DFT results

1. La3NiAg (C2/m): DFT-r2SCAN bare plasma frequency ωpl 2.21 eV, square root of the mean-square Fermi velocity 2.24 ×10⁵ m/s, ρ0λ product 24.4 ×10⁻¹⁶ Ω m², lowest free-carrier plasma energy 1.94 eV, largest principal value of ωp 2.61 eV, ρλ product along the best axis 18.1 ×10⁻¹⁶ Ω m²
2. La4RhAu3 (Pmm2): DFT-r2SCAN bare plasma frequency ωpl 3.65 eV, square root of the mean-square Fermi velocity 4.44 ×10⁵ m/s, ρ0λ product 17.3 ×10⁻¹⁶ Ω m², lowest free-carrier plasma energy 2.70 eV, largest principal value of ωp 4.12 eV, ρλ product along the best axis 13.6 ×10⁻¹⁶ Ω m²
3. CaAu2Ga6 (P4/mmm): DFT-r2SCAN bare plasma frequency ωpl 7.35 eV, square root of the mean-square Fermi velocity 9.68 ×10⁵ m/s, ρ0λ product 9.81 ×10⁻¹⁶ Ω m², lowest free-carrier plasma energy 4.57 eV, largest principal value of ωp 8.40 eV, ρλ product along the best axis 7.73 ×10⁻¹⁶ Ω m²
4. Ag4GaAl7 (P-3m1): DFT-r2SCAN bare plasma frequency ωpl 6.68 eV, square root of the mean-square Fermi velocity 9.41 ×10⁵ m/s, ρ0λ product 11.6 ×10⁻¹⁶ Ω m², lowest free-carrier plasma energy 4.86 eV, largest principal value of ωp 7.43 eV, ρλ product along the best axis 9.68 ×10⁻¹⁶ Ω m²
5. PtGe13Si17P (P1): DFT-r2SCAN bare plasma frequency ωpl 1.55 eV, square root of the mean-square Fermi velocity 3.61 ×10⁵ m/s, ρ0λ product 80.3 ×10⁻¹⁶ Ω m², lowest free-carrier plasma energy 0.72 eV, largest principal value of ωp 2.38 eV, ρλ product along the best axis 36.0 ×10⁻¹⁶ Ω m²
6. Hg3GaI (P1): r²SCAN+rVV10 bare plasma frequency ωpl 2.34 eV, square root of the mean-square Fermi velocity 5.71 ×10⁵ m/s, ρ0λ product 54.9 ×10⁻¹⁶ Ω m², lowest free-carrier plasma energy 1.47 eV, largest principal value of ωp 3.32 eV, ρλ product along the best axis 28.9 ×10⁻¹⁶ Ω m²
7. TaCoAl (P-62m): DFT-r2SCAN bare plasma frequency ωpl 1.05 eV, square root of the mean-square Fermi velocity 2.43 ×10⁵ m/s, ρ0λ product 116 ×10⁻¹⁶ Ω m², lowest free-carrier plasma energy 0.99 eV, largest principal value of ωp 1.08 eV, ρλ product along the best axis 110 ×10⁻¹⁶ Ω m²
8. Ba2MnGaSe5 (Cmc21): r²SCAN+rVV10 bare plasma frequency ωpl 0.84 eV, square root of the mean-square Fermi velocity 1.68 ×10⁵ m/s, ρ0λ product 127 ×10⁻¹⁶ Ω m², lowest free-carrier plasma energy 0.43 eV, largest principal value of ωp 0.99 eV, ρλ product along the best axis 89.4 ×10⁻¹⁶ Ω m²
9. ScPd2Ga2Sn (P-3m1): DFT-r2SCAN bare plasma frequency ωpl 5.53 eV, square root of the mean-square Fermi velocity 6.77 ×10⁵ m/s, ρ0λ product 11.7 ×10⁻¹⁶ Ω m², lowest free-carrier plasma energy 5.05 eV, largest principal value of ωp 6.37 eV, ρλ product along the best axis 9.24 ×10⁻¹⁶ Ω m²
10. CeAm2O4 (Pbam): r²SCAN+U bare plasma frequency ωpl 0.66 eV, square root of the mean-square Fermi velocity 0.46 ×10⁵ m/s, ρ0λ product 65.5 ×10⁻¹⁶ Ω m², lowest free-carrier plasma energy 0.62 eV, largest principal value of ωp 0.72 eV, ρλ product along the best axis 56.8 ×10⁻¹⁶ Ω m²
11. Mg2Au6Zn (P4_2/mnm): DFT-r2SCAN bare plasma frequency ωpl 6.03 eV, square root of the mean-square Fermi velocity 9.87 ×10⁵ m/s, ρ0λ product 14.1 ×10⁻¹⁶ Ω m², lowest free-carrier plasma energy 5.52 eV, largest principal value of ωp 6.94 eV, ρλ product along the best axis 11.0 ×10⁻¹⁶ Ω m²
12. BaPt2Sn2 (P4/nmm): DFT-r2SCAN bare plasma frequency ωpl 4.26 eV, square root of the mean-square Fermi velocity 5.91 ×10⁵ m/s, ρ0λ product 16.7 ×10⁻¹⁶ Ω m², lowest free-carrier plasma energy 2.84 eV, largest principal value of ωp 4.82 eV, ρλ product along the best axis 12.7 ×10⁻¹⁶ Ω m²
13. MgPtGa5 (P4/mmm): DFT-r2SCAN bare plasma frequency ωpl 6.62 eV, square root of the mean-square Fermi velocity 9.77 ×10⁵ m/s, ρ0λ product 11.6 ×10⁻¹⁶ Ω m², lowest free-carrier plasma energy 6.58 eV, largest principal value of ωp 6.65 eV, ρλ product along the best axis 11.0 ×10⁻¹⁶ Ω m²
14. TiRhIrIn (F-43m): DFT-r2SCAN bare plasma frequency ωpl 3.11 eV, square root of the mean-square Fermi velocity 3.43 ×10⁵ m/s, ρ0λ product 18.4 ×10⁻¹⁶ Ω m², degree of transport spin polarisation 52 %
15. Mg2CoSi2 (C2/m): DFT-r2SCAN bare plasma frequency ωpl 3.98 eV, square root of the mean-square Fermi velocity 5.49 ×10⁵ m/s, ρ0λ product 18.0 ×10⁻¹⁶ Ω m², lowest free-carrier plasma energy 3.08 eV, largest principal value of ωp 4.91 eV, ρλ product along the best axis 12.2 ×10⁻¹⁶ Ω m²
16. La4N3 (R-3m): r²SCAN+rVV10 bare plasma frequency ωpl 2.85 eV, square root of the mean-square Fermi velocity 4.45 ×10⁵ m/s, ρ0λ product 28.2 ×10⁻¹⁶ Ω m², lowest free-carrier plasma energy 2.54 eV, largest principal value of ωp 3.00 eV, ρλ product along the best axis 25.9 ×10⁻¹⁶ Ω m²
17. Ca3La3YS8 (R-3m): r²SCAN+rVV10 bare plasma frequency ωpl 3.10 eV, square root of the mean-square Fermi velocity 5.80 ×10⁵ m/s, ρ0λ product 29.8 ×10⁻¹⁶ Ω m², lowest free-carrier plasma energy 3.07 eV, largest principal value of ωp 3.12 eV, ρλ product along the best axis 29.3 ×10⁻¹⁶ Ω m²
18. Rb2Na(CO3)2 (R-3m): DFT-r2SCAN bare plasma frequency ωpl 0.75 eV, square root of the mean-square Fermi velocity 0.65 ×10⁵ m/s, ρ0λ product 59.7 ×10⁻¹⁶ Ω m², lowest free-carrier plasma energy 0.40 eV, largest principal value of ωp 0.88 eV, ρλ product along the best axis 44.3 ×10⁻¹⁶ Ω m²
19. YMg2Sb2 (P-3m1): r²SCAN+rVV10 bare plasma frequency ωpl 3.64 eV, square root of the mean-square Fermi velocity 6.23 ×10⁵ m/s, ρ0λ product 23.8 ×10⁻¹⁶ Ω m², lowest free-carrier plasma energy 0.82 eV, largest principal value of ωp 4.43 eV, ρλ product along the best axis 16.2 ×10⁻¹⁶ Ω m²
20. Y4SnTe3 (I4/mmm): r²SCAN+rVV10 bare plasma frequency ωpl 4.10 eV, square root of the mean-square Fermi velocity 7.04 ×10⁵ m/s, ρ0λ product 21.1 ×10⁻¹⁶ Ω m², lowest free-carrier plasma energy 3.75 eV, largest principal value of ωp 4.27 eV, ρλ product along the best axis 20.0 ×10⁻¹⁶ Ω m²
21. La5Pt2As (I4/mcm): DFT-r2SCAN bare plasma frequency ωpl 2.06 eV, square root of the mean-square Fermi velocity 2.66 ×10⁵ m/s, ρ0λ product 34.7 ×10⁻¹⁶ Ω m², lowest free-carrier plasma energy 1.37 eV, largest principal value of ωp 2.34 eV, ρλ product along the best axis 28.6 ×10⁻¹⁶ Ω m²
22. PtCuAu2 (R3m): DFT-r2SCAN bare plasma frequency ωpl 7.16 eV, square root of the mean-square Fermi velocity 9.22 ×10⁵ m/s, ρ0λ product 9.04 ×10⁻¹⁶ Ω m², lowest free-carrier plasma energy 6.26 eV, largest principal value of ωp 7.58 eV, ρλ product along the best axis 7.89 ×10⁻¹⁶ Ω m²
23. Ti2Ru5B4 (Pbam): DFT-r2SCAN bare plasma frequency ωpl 2.47 eV, square root of the mean-square Fermi velocity 2.93 ×10⁵ m/s, ρ0λ product 25.0 ×10⁻¹⁶ Ω m², lowest free-carrier plasma energy 1.75 eV, largest principal value of ωp 3.43 eV, ρλ product along the best axis 14.0 ×10⁻¹⁶ Ω m²
24. MnCo3C (Pm-3m): DFT-r2SCAN bare plasma frequency ωpl 3.58 eV, square root of the mean-square Fermi velocity 3.44 ×10⁵ m/s, ρ0λ product 14.0 ×10⁻¹⁶ Ω m², degree of transport spin polarisation 74 %
25. Fe2Pd8Ge (C2/m): DFT-r2SCAN bare plasma frequency ωpl 3.95 eV, square root of the mean-square Fermi velocity 4.28 ×10⁵ m/s, ρ0λ product 16.5 ×10⁻¹⁶ Ω m², lowest free-carrier plasma energy 3.66 eV, largest principal value of ωp 4.31 eV, ρλ product along the best axis 15.8 ×10⁻¹⁶ Ω m²
26. Sb2Se (C2/m): r²SCAN+rVV10 bare plasma frequency ωpl 5.68 eV, square root of the mean-square Fermi velocity 10.4 ×10⁵ m/s, ρ0λ product 17.0 ×10⁻¹⁶ Ω m², lowest free-carrier plasma energy 3.73 eV, largest principal value of ωp 6.83 eV, ρλ product along the best axis 12.8 ×10⁻¹⁶ Ω m²
27. Y2TiRuSi2 (P-4m2): DFT-r2SCAN bare plasma frequency ωpl 3.14 eV, square root of the mean-square Fermi velocity 3.81 ×10⁵ m/s, ρ0λ product 19.7 ×10⁻¹⁶ Ω m², lowest free-carrier plasma energy 2.39 eV, largest principal value of ωp 3.45 eV, ρλ product along the best axis 16.8 ×10⁻¹⁶ Ω m²
28. Hf2AuZn2 (P4/mbm): DFT-r2SCAN bare plasma frequency ωpl 3.01 eV, square root of the mean-square Fermi velocity 3.56 ×10⁵ m/s, ρ0λ product 20.8 ×10⁻¹⁶ Ω m², lowest free-carrier plasma energy 2.20 eV, largest principal value of ωp 4.17 eV, ρλ product along the best axis 11.4 ×10⁻¹⁶ Ω m²
29. Y3Co7Si2 (R-3m): DFT-r2SCAN bare plasma frequency ωpl 2.06 eV, square root of the mean-square Fermi velocity 1.93 ×10⁵ m/s, ρ0λ product 24.9 ×10⁻¹⁶ Ω m², lowest free-carrier plasma energy 1.68 eV, largest principal value of ωp 2.66 eV, ρλ product along the best axis 17.4 ×10⁻¹⁶ Ω m²
30. ScZr3Ti2 (P-62m): DFT-r2SCAN bare plasma frequency ωpl 2.10 eV, square root of the mean-square Fermi velocity 2.36 ×10⁵ m/s, ρ0λ product 28.6 ×10⁻¹⁶ Ω m², lowest free-carrier plasma energy 1.73 eV, largest principal value of ωp 2.26 eV, ρλ product along the best axis 26.9 ×10⁻¹⁶ Ω m²
31. ZrCuAgZn (F-43m): DFT-r2SCAN bare plasma frequency ωpl 4.43 eV, square root of the mean-square Fermi velocity 6.04 ×10⁵ m/s, ρ0λ product 15.6 ×10⁻¹⁶ Ω m²
32. Ta4MoS10 (Cm): r²SCAN+rVV10 bare plasma frequency ωpl 1.40 eV, square root of the mean-square Fermi velocity 2.57 ×10⁵ m/s, ρ0λ product 70.7 ×10⁻¹⁶ Ω m², lowest free-carrier plasma energy 0.26 eV, largest principal value of ωp 1.71 eV, ρλ product along the best axis 46.8 ×10⁻¹⁶ Ω m²